## amorphous HfO2 film surface with an areal OH density of 6.7/nm², tetrakis(ethylmethylamido)hafnium adsorbed on a full inhibitor layer of butanethiol (bound by BuSH + OH* → C4H9S* + H2O; 3.3 per nm²), in-plane cell area 1.19 nm²
r²SCAN+rVV10 results
remark: one patch of a glass that a learned potential made
shortest distance from the molecule's N to an inhibitor's H: 2.48 Å
height of the precursor's Hf above the undisturbed layer's top heavy atom: 1.8 Å
net Bader charge of the adsorbed molecule: 0.01 e

## iridium (Fm-3m), substitutional Al on the Ir site at the maximum of the generalized stacking fault energy (GSFE) curve for 1/6[11-2] slip on the (111) plane
DFT (r2SCAN) results
Bader charge of Al (on the site nearest the fault plane): 2.28 e
distance from Al to its nearest atom (on the site nearest the fault plane): 2.658 Å
Bader charge of Al (far from the fault): 2.32 e
distance from Al to its nearest atom (far from the fault): 2.703 Å
relaxation volume (far from the fault): -0.7 Å³

## CsCl-type LiAg
RPBE + Boltzmann transport results
remark: the same calculation in r2SCAN missed its lab check
electron mean free path at 295 K, as ρλ over the phonon-limited resistivity: 14.5 nm
current-weighted electron mean free path at 295 K: 15.4 nm

## gaseous NHBr2, name: dibromoamine
ωB97M-V without VV10//ωB97X-D3(BJ) results
dipole moment: 1.16 D
mean static electronic polarizability: 8.32 Å³

## am-SiO2 with a surface OH concentration of 4.1 per nm², O atom (in C3H9HfNO; bonded to H and Hf) of the adsorbed product of the step (O)2Hf(NEtMe)2* + H2O → (O)2Hf(NEtMe)(OH)* + HNEtMe (earlier: Hf(NEtMe)4 binds at O-H and loses NEtMe as HNEtMe, then the grafted group loses NEtMe as HNEtMe to another O-H), surface coverage 0.69 nm⁻²
r²SCAN on r²SCAN+rVV10 geometries results
remark: one small patch, and a learned potential made the glass; the surface is metastable, as it has a lower form; the product may have lower forms
Bader charge of O (ground state): -1.31 e
Bader charge of O (with the core hole, counting its charge): -0.76 e
adsorbate's gain of Bader electrons with the core hole (which overstates the charge transfer): 0.16

## vitreous Hf2Si2O5N2, reaction Si-N + HF → Si-F + H-N of one molecule with one Si-N bond, lowest-lying among such bonds considered
rev-vdW-DF2 on r²SCAN+rVV10 geometries results
remark: the same calculation in r2SCAN+rVV10 missed its lab check on reaction energies; a learned potential made the glass; the search is unsure in glasses with a metal
reaction energy (from the free gas and the empty glass, negative if favourable): -2.24 eV

## Si(111) with a single hydrogen atom chemisorbed on each first-layer silicon atom, etch step (*Si)SiI3 → *SiI + SiI2(g) (SiI2 leaving), A_cell = 1.15 nm²
transition-state theory on rev-vdW-DF2//r²SCAN+rVV10 results
remark: r2SCAN+rVV10 missed its lab check on barriers
log10 of the rate constant of crossing the barrier in s⁻¹ (25 °C): -8.2
log10 of the rate constant of crossing the barrier in s⁻¹ (250 °C): 0.9
log10 of the rate constant of crossing the barrier in s⁻¹ (600 °C): 5.7

## freestanding (110)-oriented monoclinic ZrO2 (P21/c) thin film with a thickness of 8 cation layers, surface loading of 1 NH3 for every 39 Å² of each face
r²SCAN+rVV10 results
remark: not checked against measurements
mean bond length in cation layer 1 (counted from the surface, mean of both faces): 2.098 Å
mean bond length in cation layer 2 (counted from the surface, mean of both faces): 2.139 Å
mean bond length in cation layer 3 (counted from the surface, mean of both faces): 2.135 Å
mean bond length in cation layer 4 (counted from the surface, mean of both faces): 2.141 Å

## gas-phase reaction PtF3 → PtF2 + F
a collision-limit estimate on r²SCAN-D4//PBE0-D3(BJ) results
remark: not checked against measurements; spin-orbit coupling is treated only roughly
log10 of an upper bound on the high-pressure rate constant in s⁻¹ (200 °C): -10.7
log10 of an upper bound on the high-pressure rate constant in s⁻¹ (300 °C): -6.1
log10 of an upper bound on the high-pressure rate constant in s⁻¹ (400 °C): -2.9

## adsorbed CH3CH2C species on the N-terminated (10-11) facet of ε-phase TaN
optB88-vdW//rev-vdW-DF2 results
remark: the same calculation in rev-vdW-DF2 missed its lab check
formation energy (against CH4(g) and H2(g)): 1.22 eV

## zinc telluride, Sn_Zn
r²SCAN+rVV10 results
Bader charge of the Sn atom (defect charge +2): 0.83 e
Bader charge of the Sn atom (defect charge +1): 0.73 e
Bader charge of the Sn atom (defect charge 0): 0.68 e
Bader charge of the Sn atom (defect charge -2): 0.35 e

## Sr + Re system (two neutral atoms in free space), lowest state found, referenced to the free atoms
scalar-relativistic Hartree-Fock results
remark: not checked against measurements; lacks spin-orbit coupling, which matters here
interaction energy (1.8 Å apart): 10.33 eV
interaction energy (2 Å apart): 6.096 eV
interaction energy (2.2 Å apart): 4.137 eV
interaction energy (2.4 Å apart): 2.787 eV
interaction energy (2.6 Å apart): 1.798 eV

## gaseous AsMe2(NEt2)
PBE0-D3(BJ) results
dipole moment: 0.97 D
HOMO energy: -6.05 eV
calculated HOMO-LUMO gap: 5.85 eV
zero-point energy: 559.4 kJ/mol
standard entropy at 298 K: 453 J/(mol K)
harmonic wavenumber of the strongest infrared band: 3121 cm-1

## Al(N(CH3)2)2(acac) adsorbed on Al/Rh-terminated RhAl(110), acac: acetylacetonate
optB88-vdW//rev-vdW-DF2 results
remark: the same calculation in rev-vdW-DF2 missed its lab check
adsorption energy (negative if bound): -2.32 eV
formation energy (against Al(s), CH4(g), H2O(g), NH3(g) and H2(g)): 4.01 eV

## ionization of [Ni(C2H7NO)(H2O)4]²⁺ in water to H⁺ and the conjugate base [Ni(C2H6NO)(H2O)4]⁺, ligand, in any protonation state: ethanolamine
ωB97M-V/C-PCM//B3LYP-D4 with no outer waters and a literature proton hydration energy results
remark: the same calculation in ωB97M-V/SMD missed its lab check
pKa at 25 °C: 8.8

## the reaction Rh(CH2CHCH2)2* + H* → Rh(CH2CHCH2)* + CH3CHCH2* on Si-terminated MnP-type RhSi(011) (axes b < a < c)
optB88-vdW//rev-vdW-DF2 results
remark: the same calculation in rev-vdW-DF2 missed its lab check; the saddle is only one stage's, and another may be higher; DFT didn't follow the whole path
activation barrier from the separately adsorbed reactants: 0.84 eV